unsupported (101) nanosheet comprising 6 cationic layers of t-ZrO2 (P42/nmc), indexed on a 3.6 × 3.6 × 5.2 Å cell, bare, doped with 1 Al for Zr and 1 interstitial H per 45 Å² cell, dopants in the outermost cation layer; LDA on r2SCAN+rVV10 geometries (remark: the same calculation in r2SCAN+rVV10 missed its lab check; the doped film is only metastable with the dopants in the middle); E(Al in the given layer) − E(Al at the film center): -1.435 eV per Al
unsupported (101) nanosheet comprising 6 cationic layers of t-HfO2 (P42/nmc), indexed on a 3.6 × 3.6 × 5.2 Å cell, bare, doped with 1 Al for Hf and 1 interstitial H per 45 Å² cell, dopants in the outermost cation layer; r2SCAN+rVV10 (remark: this method missed its lab check; includes the doped film's leaving its phase; the doped film is only metastable with the dopants in the middle); E(Al in the given layer) − E(Al at the film center): -2.259 eV per Al